First-principles data

Task: estimate the r2SCAN shifted to the HSE06 gap result for MgHfN2 (R-3m).
Answer: refractive index at 589 nm (across c) 2.81 and refractive index at 589 nm (along c) 2.58

Q: What does r2SCAN shifted to the HSE06 gap give for CuPtRhS4 (Imma)?
A: The refractive index at 589 nm (along a) is 4.52, the refractive index at 589 nm (along b) is 4.50 and the refractive index at 589 nm (along c) is 4.37.

Task: estimate the r2SCAN shifted to the HSE06 gap result for Sc3AlC3 (Pnma).
Answer: refractive index at 589 nm (along a) 4.95, refractive index at 589 nm (along b) 3.97 and refractive index at 589 nm (along c) 4.16

Q: What does r2SCAN+rVV10 shifted to the HSE06 gap give for C20H20Br4I2N4 (P-1)?
A: The refractive index at 589 nm (at 3° from c) is 1.77, the refractive index at 589 nm (at 19° from a) is 1.89 and the refractive index at 589 nm (at 42° from b) is 2.23.

Task: estimate the r2SCAN shifted to the HSE06 gap + spin-orbit coupling result for LiBiI4 (P2/m).
Answer: refractive index at 589 nm (at 45° from c) 3.00, refractive index at 589 nm (at 26° from a) 3.36 and refractive index at 589 nm (along b) 3.36

Task: estimate the r2SCAN+rVV10 shifted to the HSE06 gap result for C12H9Br2O4P (Pc).
Answer: refractive index at 589 nm (along b) 1.76, refractive index at 589 nm (at 37° from a) 1.82 and refractive index at 589 nm (at 18° from c) 1.86

Task: estimate the r2SCAN shifted to the HSE06 gap result for Li4Ho3YS8 (R-3m).
Answer: refractive index at 589 nm (across c) 2.48 and refractive index at 589 nm (along c) 2.36

Task: estimate the r2SCAN shifted to the HSE06 gap result for Mn2Zr3S8 (C2/m).
Answer: refractive index at 589 nm (at 26° from c) 3.44, refractive index at 589 nm (at 31° from a) 3.60 and refractive index at 589 nm (along b) 3.69